Compound & Space group & System & Theory & Result \\
\hline
Sr2MnReO6 & P21/c & - & r²SCAN+U & Vzz(Sr) -3.98 ×10²¹ V/m²; asymmetry parameter η of the Sr EFG tensor 0.78; Sr quadrupolar coupling constant CQ (absolute value) 29.3 MHz; highest Sr NQR frequency 4.64 MHz; Vzz(Mn) 1.83 ×10²¹ V/m²; asymmetry parameter η of the Mn EFG tensor 0.16 \\
Y4Ir2Cu & R-3m & Mössbauer hyperfine parameters of 193Ir & r2SCAN & Ir isomer shift relative to Ir metal 2.36 mm/s \\
Zr4AlC2P & P-6m2 & - & r2SCAN & plasma frequency 3.63 eV; root mean square (RMS) electron velocity on the Fermi surface 4.56 ×10⁵ m/s; ρ·λ 17.8 ×10⁻¹⁶ Ω m²; lowest free-carrier plasma energy 1.42 eV; Drude plasma energy (maximum over directions) 4.33 eV; product of resistivity and electron mean free path along the most favourable axis 12.6 ×10⁻¹⁶ Ω m² \\
Hf2TiIrAu2Al3 & Amm2 & - & r2SCAN & modulus of rigidity 72.1 GPa; modulus of elasticity in tension 188 GPa; Poisson's ratio ν 0.30; density ρ 11.4 g/cm^3; bulk modulus 158 GPa; universal anisotropy 0.44 \\
Sr2AgGa2 & Amm2 & - & r2SCAN & Sr 4d partial density of states at the Fermi level per eV per Sr atom 0.39; Ag 4d partial density of states at the Fermi level per eV per Ag atom 0.047; Ga 4s partial density of states at the Fermi level per eV per Ga atom 0.031; Ga 4p partial density of states at the Fermi level per eV per Ga atom 0.65 \\
zinc hexafluorogermanate & R-3 & - & r2SCAN & Zn 3d electron count per atom (filled states) 10; DOS-weighted average of E − E_VBM over occupied Zn 3d states -2.14 eV; Ge 4s electron count per atom (filled states) 0.5; DOS-weighted average of E − E_VBM over occupied Ge 4s states -7.25 eV; Ge 4p electron count per atom (filled states) 0.7; DOS-weighted average of E − E_VBM over occupied Ge 4p states -4.22 eV \\
HfZr2Pd4Sb4 & Pm & - & HSE06 & theoretical band gap including spin-orbit coupling 0.00 eV \\
Pd2Ag2Ga7 & C2/m & - & r2SCAN & lightness (L*) 87; colour parameter a* 0.00; b* 1; C* (CIELAB color) 1 \\